First-principles data

[r2SCAN+U] Au1 F6 Fe1 (space group No. 87): calculated least direct gap = 1.18 eV
[hybrid DFT (HSE06)] Bi2ZnTiO6 (space group Cm): calculated least direct gap = 3.87 eV